Ba2HOCl (Cmme, No. 67) / DFT-HSE06 / computed band gap 4.53 eV
germylsodium (R3m, No. 160) / DFT-HSE06 / computed band gap 3.09 eV
Ba2LuBiO6 (R-3, No. 148) / DFT-HSE06 / computed band gap 3.38 eV
α-B2O3 (P3121) / DFT-HSE06 / computed band gap 8.39 eV [measured: band gap = 9.0 eV (α, hexagonal)]